First-principles data

Formula & Symmetry & Case & Method & Result \\
\hline
ordered SnS0.5Se0.5Te & P3m1 & biaxially strained by +2% in the (0001) plane & r²SCAN-L & density of electronic states g(E) within roughly 0.2 eV on either side of the Fermi level 0.211 states/eV per atom \\
YbNi4Cd & F-43m & -3% biaxial (111) strain at constant perpendicular cell length & HISS & density of electronic states g(E) within roughly 0.2 eV on either side of the Fermi level 0.450 states/eV per atom; strain energy 25.26 meV per atom; half-trace of the in-plane stress tensor (compression negative) -10.55 GPa \\
L21 MnRh2Al & - & - & DFT-HSE06 & density of electronic states g(E) within roughly 0.2 eV on either side of the Fermi level 0.279 states/eV per atom; spin polarisation of the electronic states near the Fermi level 8.04 %; maximum local spin moment 4.194 μB \\
TiZrCu & I4mm & - & r²SCAN-L & density of electronic states g(E) within roughly 0.2 eV on either side of the Fermi level 0.646 states/eV per atom; avg. Fermi velocity v_F 3.199 10⁵ m/s \\
RuPtGaAl & F-43m & - & revTPSS & density of electronic states g(E) within roughly 0.2 eV on either side of the Fermi level 0.352 states/eV per atom; avg. Fermi velocity v_F 4.360 10⁵ m/s \\
RhPtAl2 & Cmmm & - & vdW-DF & density of electronic states g(E) within roughly 0.2 eV on either side of the Fermi level 0.311 states/eV per atom; avg. Fermi velocity v_F 7.454 10⁵ m/s \\
PdCuNiSn2 & P3m1 & - & DFT-PBEsol & density of electronic states g(E) within roughly 0.2 eV on either side of the Fermi level 0.346 states/eV per atom; G_H 37.65 GPa; E_VRH 102.8 GPa; elastic stiffness coefficient c11 179.5 GPa; elastic stiffness coefficient c12 111.0 GPa; elastic stiffness coefficient c13 87.38 GPa \\
Ga3AlN3As & P3m1 & - & r²SCAN+SOC & density of electronic states g(E) within roughly 0.2 eV on either side of the Fermi level 0.095 states/eV per atom \\